Computed values

compound	symmetry	method	result
MnHf2TaN5	P1	r2SCAN	E<sub>f</sub> -1.41 eV atom⁻¹
Rh<sub>2</sub>Fe<sub>2</sub>YLaGeSi<sub>3</sub>	P4mm, No. 99	PBEsol	bulk elastic modulus 145 GPa
SnCu<sub>3</sub>O<sub>4</sub>	P1, No. 1	r²SCAN+rVV10	volume per atom 11.5 Å³ per atom
SnSe<sub>3</sub>	I4/mmm, No. 139	r²SCAN+rVV10	magnetic moment per atom 0.00 μ_B/atom
Ni<sub>2</sub>NbTi	R3m, No. 160	r2SCAN	volume per atom 13.6 Å³ per atom
MgBaSbBr	P4/nmm, No. 129	r2SCAN	theoretical density 4.63 g cm⁻³; decomposition energy ΔE<sub>d</sub> (compound minus competing phases) 66 meV/atom; atomization energy per atom 3.40 eV atom⁻¹
ZrZnBa<sub>2</sub>S<sub>5</sub>	P-1, No. 2	r2SCAN	theoretical density 4.30 g cm⁻³; decomposition energy ΔE<sub>d</sub> (compound minus competing phases) 53 meV/atom; atomization energy per atom 4.79 eV atom⁻¹
AlNb	P4/nmm, No. 129	the learned potential PET-MAD, at its own relaxed structure and not DFT's	V<sub>0</sub> (MLIP-relaxed structure) 17.39 Å³ per atom; ML-potential energy of formation for structures optimised with the same potential -0.211 eV atom⁻¹; ML-potential decomposition energy (negative if stable, all structures relaxed with the same potential) 183 meV/atom